Computed values

At the DD-RSH-CAM level, Sr2NCl (strontium nitride chloride) in #194 (keeping the Ca2NCl lattice) shows a computed smallest direct gap of 3.244 eV. At the HSE06 hybrid DFT level, Ag2O4Zn in #88 shows a computed smallest direct gap of 2.246 eV.